DFT results

baddeleyite-type HfO2, (Si_{Hf} + Vac_{Hf}) complex by hybrid DFT (HSE06) (remark: Si_Hf–v_Hf(-4) may not be converged; Si_Hf–v_Hf can rearrange into a lower defect; shallow levels aren't counted) → minimum stable charge -4 e
ZrHfO4 (Pc, no. 7), (La_{Hf} + Si_{Hf}) complex, alloy with ordered site occupancy by hybrid DFT (HSE06) (remark: some electrons of La_Hf–Si_Hf(-3) may be the host's own; shallow levels aren't counted) → minimum stable charge -3 e